Computed values

Mg2Pt3O8 (magnesium platinum oxide) (space group #166) by DD-r2SCANH with spin-orbit coupling => theoretical energy gap 3.92 eV
MgTeS3 (space group P63) by r2SCAN+rVV10, for one domain at 0 K => unsigned longitudinal piezoelectric modulus d in the c direction 16.6 pC/N
Sr3CuVN3 (strontium copper vanadium nitride) (space group #147) by DFT-HSE06 => largest atom-resolved magnetic moment 0.12 μB, spontaneous magnetization 0.02 T
B21O24N5 (space group C2) by DFT-HSE06 => magnetic moment 0.00 Bohr magnetons per atom
BaHfSe3 (barium hafnium selenide) (space group #62), temperature: 300 by Boltzmann equation in PET-MAD, on a structure that the potential relaxed and DFT didn't => κC/(κP + κC) at room temperature (phonon BTE, ML potential) 7.88 %, τ_4ph⁻¹/τ_tot⁻¹ for heat-carrying phonons at room temperature (machine-learned potential, Boltzmann equation) 5.5 %, phonon mean free path at which the normalized cumulative κL reaches 0.5 (BTE with an MLFF, T = 300 K) 20.0 nm, phonon thermal conductivity along a at room temperature from the BTE with MLIP force constants 1.33 W m⁻¹ K⁻¹, MLIP-based phonon thermal conductivity in the b direction at room temperature from Boltzmann transport theory 2.80 W m⁻¹ K⁻¹, κL along c at room temperature (MLIP-BTE) 1.19 W m⁻¹ K⁻¹
Lu-Cu-Zn-Al compound Lu2Cu3Zn8Al6 (space group #166) by DFT-r2SCAN => electrical resistivity due to phonon scattering at room temperature in the direction of highest conductivity, calculated with r²SCAN 11.42 micro-ohm cm, ρ_max/ρ_min over crystal directions in r2SCAN 1.48, r2SCAN electron-phonon resistivity at 77 K in the Ziman approximation 2.29 micro-ohm cm, temperature coefficient of the phonon-limited resistivity at room temperature in r2SCAN 0.368 % per K, Drude relaxation time at room temperature 21.9 fs, plasma energy ħω_p (r2SCAN) 3.92 eV
KTlGa2Te3 (space group P2/m), (131) surface by r2SCAN+rVV10 => surface energy per unit area 0.32 J/m^2
ZrHf2B4P (space group #187) by DFT-r2SCAN => shear elastic modulus 186 GPa, Young's modulus of elasticity 434 GPa
Ag5Br2Cl4 (space group #166) by rev-vdW-DF2 => magnetic moment 0.00 Bohr magnetons per atom
LiZr4N5 (lithium zirconium nitride) (space group #87) by DFT-r2SCAN => shear elastic modulus 160 GPa, Young's modulus of elasticity 391 GPa
Rh6Sn5Bi (space group P-6) by linear response in r2SCAN => electron-phonon coupling constant λ (r2SCAN) 0.25
KNaLiP (potassium sodium lithium phosphide) (space group #160), temperature: 300 by Boltzmann equation in PET-MAD, on a structure that the potential relaxed and DFT didn't => κC/(κP + κC) at room temperature (phonon BTE, ML potential) 6.42 %, τ_4ph⁻¹/τ_tot⁻¹ for heat-carrying phonons at room temperature (machine-learned potential, Boltzmann equation) 27.8 %, phonon mean free path at which the normalized cumulative κL reaches 0.5 (BTE with an MLFF, T = 300 K) 15.5 nm, phonon thermal conductivity along a at room temperature from the BTE with MLIP force constants 2.13 W m⁻¹ K⁻¹, MLIP-based phonon thermal conductivity in the b direction at room temperature from Boltzmann transport theory 2.13 W m⁻¹ K⁻¹, κL along c at room temperature (MLIP-BTE) 1.11 W m⁻¹ K⁻¹
W3N (tungsten nitride) (space group #167), (10-14) slab by DFT-r2SCAN => surface energy per unit area 2.63 J/m^2
Ga2MgGeN4 (space group #31) by DFT-r2SCAN => density 5.26 g/cm^3, decomposition energy (negative if stable) 4 meV per atom, cohesive energy per atom 4.49 eV per atom
SnWO4 (tin tungstate) (space group #14) by DFT-r2SCAN => formation energy -1.97 eV per atom; vs observed: SnWO4 (phase not stated): formation enthalpy -1163 kJ/mol (298 K)
Y5N3F4 (space group #166) by r2SCAN+D4 => shear elastic modulus 75 GPa, Young's modulus of elasticity 186 GPa